TlCrVCl6 in P-31c; r²SCAN+U+rVV10; formation energy: -1.42 eV/atom
YAgZn10 in Pmmm; DFT-r2SCAN; formation energy: -0.14 eV/atom
CsTeS2 in P2/c; r²SCAN+rVV10; formation energy: -0.63 eV/atom
CuNi2(SeO3)2Cl2 in C2/m; r²SCAN+U+rVV10; formation energy: -0.97 eV/atom
Pd2PtBi6 in P-31m; r²SCAN+rVV10; formation energy: -0.17 eV/atom
K2TlSnCl5 in Cmc2_1; r²SCAN+rVV10; formation energy: -1.65 eV/atom
BaCoP2O7 in P2_1/c; r²SCAN+U; formation energy: -2.64 eV/atom
AgPuF5 in C2/c; DFT-r2SCAN; formation energy: -3.04 eV/atom
C12H12N2O5S in P-1; r²SCAN+rVV10; formation energy: -0.36 eV/atom
Tl3Pm2AcTe6 in C2/m; r²SCAN+rVV10; formation energy: -1.27 eV/atom
SrCoIrGe2 in I-4m2; DFT-r2SCAN; formation energy: -0.53 eV/atom
Rh7Pt in Fm-3m; DFT-r2SCAN; formation energy: -0.01 eV/atom